Calculated properties

Q: What does r2SCAN-D4//ωB97X-D3(BJ) give for gaseous FeI2(CO)3 (name: tricarbonyldiiodoiron) (remark: not checked against measurements; a ground state's spin is unsure; lacks the spin-orbit correction)?
A: The adiabatic ionization energy (the cation is rearranged) is 8.69 eV.

Q: What does ωB97M-V//ωB97X-D3(BJ) give for gaseous TiFCl3 (name: trichlorofluorotitanium) (remark: not checked against measurements)?
A: The adiabatic ionization energy is 11.45 eV, the vertical electron affinity is 2.24 eV, the adiabatic electron affinity is 2.91 eV and the anion vertical detachment energy is 3.45 eV.

Q: What does B2GP-PLYP-D3(BJ)//ωB97X-D3(BJ) give for gaseous WCl5(NEtMe) (name: pentachloro(ethylmethylamido)tungsten) (remark: not checked against measurements; the ion is at best metastable)?
A: The adiabatic ionization energy is 8.75 eV.

Q: What does ωB97M-V//ωB97X-D3(BJ) give for gaseous WO(OMe) (name: methoxooxotungsten) (remark: not checked against measurements; a ground state's spin is unsure)?
A: The adiabatic ionization energy is 7.74 eV, the adiabatic electron affinity is 1.51 eV and the anion vertical detachment energy is 1.63 eV.

Task: estimate the ωB97M-V//ωB97X-D3(BJ) result for gaseous Ge(CH2Ph)Cl2 (name: (benzyl)dichlorogermanium) (remark: not checked against measurements).
Answer: adiabatic ionization energy 7.32 eV

Task: estimate the B2GP-PLYP-D3(BJ)//ωB97X-D3(BJ) result for gaseous Ir(NH2) (name: amidoiridium) (remark: not checked against measurements).
Answer: adiabatic ionization energy 8.08 eV

Task: estimate the ωB97M-V//ωB97X-D3(BJ) result for gaseous ScCl(OiPr) (name: chloro(isopropoxo)scandium) (remark: not checked against measurements).
Answer: adiabatic ionization energy 6.23 eV

Task: estimate the r2SCAN-D4//ωB97X-D3(BJ) result for gaseous GaCl3(AsH3) (name: (arsine)trichlorogallium) (remark: not checked against measurements; DFT may falsely share the charge between the ion's pieces).
Answer: adiabatic ionization energy (the cation is in loosely held pieces) 9.53 eV

Task: estimate the ωB97M-V//ωB97X-D3(BJ) result for gaseous WF5(OiPr) (name: pentafluoro(isopropoxo)tungsten) (remark: not checked against measurements; the ion is at best metastable).
Answer: adiabatic ionization energy 10.57 eV

Task: estimate the B2GP-PLYP-D3(BJ)//ωB97X-D3(BJ) result for gaseous TiBr2 (name: titanium dibromide) (remark: not checked against measurements).
Answer: adiabatic ionization energy 7.97 eV

Task: estimate the ωB97M-V//ωB97X-D3(BJ) result for gaseous GaBr2(C2H4) (name: dibromo(ethylene)gallium) (remark: not checked against measurements).
Answer: adiabatic ionization energy 6.91 eV

Task: estimate the r2SCAN-D4//ωB97X-D3(BJ) result for gaseous tBuOH (name: tert-butanol).
Answer: adiabatic ionization energy 9.29 eV

Q: What does ωB97M-V//ωB97X-D3(BJ) give for gaseous S (name: sulfur atom) (remark: not checked against measurements)?
A: The adiabatic ionization energy is 10.38 eV.

Q: What does PBE0-D3(BJ)//ωB97X-D3(BJ) give for gaseous MoCl5(NHMe) (name: pentachloro(methylamido)molybdenum) (remark: not checked against measurements; the ion is at best metastable)?
A: The adiabatic ionization energy is 8.82 eV.

Q: What does ωB97M-V//ωB97X-D3(BJ) give for gaseous Mg(OtBu) (name: (tert-butoxo)magnesium) (remark: not checked against measurements)?
A: The adiabatic ionization energy (the cation is rearranged) is 6.98 eV.

Q: What does r2SCAN-D4//ωB97X-D3(BJ) give for gaseous As2H4 (name: diarsane)?
A: The adiabatic ionization energy is 8.68 eV.

Q: What does ωB97M-V//ωB97X-D3(BJ) give for gaseous CH3CH2CH2O (remark: not checked against measurements)?
A: The adiabatic ionization energy (the cation is rearranged) is 6.09 eV.

Task: estimate the CCSD(T)//ωB97X-D3(BJ) result for gaseous CHFBr (name: bromofluoromethyl radical).
Answer: adiabatic ionization energy 8.30 eV

Q: What does ωB97M-V//ωB97X-D3(BJ) give for gaseous (CH3)2SiCH2Si(CH3)3 (remark: not checked against measurements)?
A: The adiabatic ionization energy (the cation is rearranged) is 5.54 eV.

Task: estimate the r2SCAN-D4//ωB97X-D3(BJ) result for gaseous CClBrI2 (name: bromochlorodiiodomethane) (remark: not checked against measurements).
Answer: adiabatic ionization energy (the cation is rearranged) 8.92 eV, vertical electron affinity 1.45 eV, adiabatic electron affinity 2.21 eV and anion vertical detachment energy 2.79 eV

Q: What does CCSD(T)//ωB97X-D3(BJ) give for gaseous GaF3 (name: gallium trifluoride) (remark: not checked against measurements)?
A: The adiabatic ionization energy is 14.19 eV, the vertical electron affinity is 0.63 eV, the adiabatic electron affinity is 1.77 eV and the anion vertical detachment energy is 3.20 eV.

Q: What does CCSD(T)//ωB97X-D3(BJ) give for gaseous AlH(tBu) (name: (tert-butyl)hydridoaluminium)?
A: The adiabatic ionization energy is 6.40 eV.

Task: estimate the PBE0-D3(BJ)//ωB97X-D3(BJ) result for gaseous CuBr2 (name: copper dibromide) (remark: not checked against measurements; the double hybrid and the other functionals disagree; a ground state's spin is unsure).
Answer: adiabatic ionization energy 10.11 eV

Q: What does ωB97M-V//ωB97X-D3(BJ) give for gaseous ZrCl4 (name: zirconium tetrachloride) (remark: not checked against measurements)?
A: The adiabatic ionization energy is 11.30 eV, the vertical electron affinity is 1.10 eV, the adiabatic electron affinity is 1.69 eV and the anion vertical detachment energy is 2.31 eV.

Task: estimate the ωB97M-V//ωB97X-D3(BJ) result for gaseous Ta(NMe2)2 (name: bis(dimethylamido)tantalum) (remark: not checked against measurements; a ground state's spin is unsure; spin-contaminated).
Answer: adiabatic ionization energy 5.77 eV

Task: estimate the ωB97M-V//ωB97X-D3(BJ) result for gaseous PF3 (name: phosphorus trifluoride) (remark: not checked against measurements).
Answer: adiabatic ionization energy 11.40 eV

Q: What does ωB97M-V//ωB97X-D3(BJ) give for gaseous (CH3)2NCH2CH2 (remark: not checked against measurements)?
A: The adiabatic ionization energy (the cation is rearranged) is 4.66 eV.

Task: estimate the ωB97M-V//ωB97X-D3(BJ) result for gaseous ZrCl2 (name: zirconium dichloride) (remark: not checked against measurements).
Answer: adiabatic ionization energy 7.20 eV, vertical electron affinity 1.40 eV, adiabatic electron affinity 1.56 eV and anion vertical detachment energy 1.61 eV

Q: What does r2SCAN-D4//ωB97X-D3(BJ) give for gaseous RuCl2(CO)2 (name: dicarbonyldichlororuthenium) (remark: not checked against measurements; a ground state's spin is unsure)?
A: The adiabatic ionization energy is 9.31 eV.

Task: estimate the ωB97M-V//ωB97X-D3(BJ) result for gaseous Ge(CH2SiMe3)Cl2 (name: dichloro(trimethylsilylmethyl)germanium) (remark: not checked against measurements).
Answer: adiabatic ionization energy 7.14 eV

Q: What does B2GP-PLYP-D3(BJ)//ωB97X-D3(BJ) give for gaseous Mo(C4H6)(CO) (name: (butadiene)(carbonyl)molybdenum) (remark: not checked against measurements; a ground state's spin is unsure)?
A: The adiabatic ionization energy is 6.75 eV, the adiabatic electron affinity is 0.88 eV and the anion vertical detachment energy is 0.85 eV.

Q: What does r2SCAN-D4//ωB97X-D3(BJ) give for gaseous CuCl(C2H4) (name: chloro(ethylene)copper) (remark: not checked against measurements; the double hybrid and the other functionals disagree)?
A: The adiabatic ionization energy is 9.32 eV.